First-principles data

Calculations on a Ga atom (bonded to 4 O; 2.34 Å from the defect) at an O vacancy holding one H (charge -1; as H on metal; the missing O was bonded to 3 Ga; nearest metals Ga at 1.5 Å, Ga at 1.6 Å, Ga at 2.1 Å, Ga at 2.7 Å and Ga at 3.4 Å) in amorphous indium gallium zinc oxide with an atomic ratio of In:Ga:Zn = 1:4:1 with HSE06 on r2SCAN geometries (remark: such values missed their lab check; a learned potential made the glass; metals trap two of the electrons, and in HSE06 such forms are almost never as stable as charge +1) yield a quadrupole coupling C_Q of ⁷¹Ga of -21.0 MHz.
Calculations on a Ga atom (bonded to 4 O; 2.27 Å from the defect) at interstitial H (charge +1; as a hydroxyl; nearest metals Ga at 2.3 Å, Ga at 2.3 Å, Zn at 2.5 Å, In at 2.9 Å and In at 3.0 Å) in amorphous InGaZnO4 of low density (5.53 g/cm³) with r2SCAN (remark: such values missed their lab check; a learned potential made the glass; includes a lasting rearrangement of the glass; the sign means little, as η is near 1) yield a quadrupole coupling C_Q of ⁷¹Ga of 14.3 MHz and a field-gradient asymmetry η of 0.96.